Calculated properties

DFT (r2SCAN) run on tetragonal Al₄Ni₁₅Sb (P4/mmm, no. 123) (remark: metallic, and in good metals electrons carry most of the heat) finished: K/G = 1.99, P-wave velocity V_P = 6.38 km s⁻¹, sound velocity v_T (shear mode) = 3.50 km s⁻¹, average sound speed v_avg = 3.90 km s⁻¹, Debye temperature = 518 K, minimum lattice thermal conductivity = 1.5 W m⁻¹ K⁻¹
DFT (r2SCAN) run on YbAg3Al2 (Cmmm) finished: ħω_p = 4.72 eV, r.m.s. Fermi speed = 5.70 ×10⁵ m/s, ρ_0λ product = 13.7 ×10⁻¹⁶ Ω m², minimum plasma frequency = 4.38 eV, largest principal plasma frequency = 4.96 eV, best-axis ρλ = 12.6 ×10⁻¹⁶ Ω m²
DFT (r2SCAN) run on TlAg2AlF6 (R-3) finished: distance to the convex hull = 27 meV per atom, cohesive energy = 4.08 eV/atom, volumetric mass density = 6.33 g/cm³, formation energy with SOC = -2.387 eV/atom
r²SCAN+rVV10 run on monoclinic Sn₂GeS₄ (P2₁/c, no. 14), recoil-free γ-ray resonance absorption by tin-119 finished: average isomer shift relative to CaSnO₃ or SnO₂ = 3.58 mm/s